Simulation summary

- Au₂Ba₂In [Immm]: LDA (remark: doubtful: it includes the strain energy of another functional's geometry) E_f -0.6 eV/atom
- Ag₃CaMg₂ [P4/mmm]: GGA-PBEsol E_f -0.2 eV/atom
- HgPb₃STe₃ [R3m]: optB86b-vdW (remark: doubtful: it includes the strain energy of another functional's geometry) E_f -0.3 eV/atom
- Cd₄PbTe₅ [Imm2]: GAM E_f -0.3 eV/atom
- MgCdZn2Te4 [P-42m]: BLYP (remark: doubtful: it includes the strain energy of another functional's geometry) E_f -0.7 eV/atom
- Zr3TaNi2 [Fmm2]: SevenNet-0 (machine-learned potential) E_f -0.3 eV/atom
- GaAl6Sb4As3 [R3m]: LDA E_f -0.2 eV/atom
- Al₃As₄In [P3m1]: PET-OMAD-S (machine-learned potential) E_f -0.4 eV/atom
- Ti2Al [P63/mmc]: PET-OMAD-S (machine-learned potential) E_f -0.3 eV/atom
- Hf2V2CN3 [Pmm2]: HSE (remark: doubtful: it includes the strain energy of another functional's geometry) E_f -1.4 eV/atom
- AuCaSbSr [F4̄3m]: GGA-PBEsol E_f -0.9 eV/atom
- AuCuGa₂O₄ [P6̄m2]: RPA@r2SCAN E_f -1.5 eV/atom